Computed values

Formula  Symmetry  Theory  Result
ZnAsP  Cm  HISS  calculated band gap 0.0 eV
ordered LuTe0.5S0.5  R-3m  PBEsol  ρ(300 K) 52 μΩ cm